Simulation summary

According to HSE06, an aluminum dangling bond with three N neighbours plus an added O atom, near the interface of Si₃N₄ grown on the polar faces of Al₀.₂₅Ga₀.₇₅N (Al₀.₂₅Ga₀.₇₅N side of interface 1 with Si₃N₄ (Al₀.₂₅Ga₀.₇₅N(0001), metal polarity), distance 0.7 Å) (remark: one site in one model; shallow levels aren't counted; a lower structure may be missing; the passivant also bonds to other atoms; the defect moves or rebonds away from this site) has a stable charge state q for EF anywhere in the Al₀.₂₅Ga₀.₇₅N band gap of -1 e.

According to r²SCAN, substitutional O on the N site near the interface of Al₂O₃ on Al₀.₂₅Ga₀.₇₅N(0001) (depth 3.6 Å in the Al₀.₂₅Ga₀.₇₅N, Ga-polar (0001) face against Al₂O₃, interface 1) (remark: one site in one model; shallow levels aren't counted) has a stable charge state q for EF anywhere in the Al₀.₂₅Ga₀.₇₅N band gap of 1 e.

According to TASK, Al on Si's site near the interface of SiO2 on the polar faces of Al0.25Ga0.75N (1.3 Å into the amorphous SiO2 from interface 2, the N face, (000-1), of Al0.25Ga0.75N against SiO2, at a site bonded to 1 N + 3 O) (remark: one site in one model; shallow levels aren't counted) has a stable charge state q for EF anywhere in the Al₀.₂₅Ga₀.₇₅N band gap of -1 e.